Calculated properties

PBEsol+D3 run on SnAuSb (space group F-43m) finished: lowest optical phonon at the zone centre (negative if imaginary) = 98.25 cm⁻¹
r2SCAN run on MgYScHfO6 (space group R3) finished: static dielectric constant = 15.9
PET-OMat-S (machine-learned potential) run on ZrIn2MgN4 (space group I-42m) finished: volume = 15.3 Å³/atom
r2SCAN run on Tl3K2CsI6 (space group Cm) finished: electron effective mass = 0.40 m_e